Computed values

perovskite SrZrO3 with 1 In for Zr and 1 Nb for Zr in 8 formula units, lowest arrangement found, stress-free, space group P-1, pseudocubic axes a ≤ b ≤ c by PBEsol on r²SCAN+rVV10 geometries (remark: not checked against measurements) -> site-averaged aa component of the Sr Born effective charge tensor 2.46 e, average Born effective charge of Sr along the b axis 2.51 e, mean Z*cc(Sr) 2.55 e, site-averaged aa component of the Zr Born effective charge tensor 5.94 e, average Born effective charge of Zr along the b axis 5.92 e, mean Z*cc(Zr) 5.92 e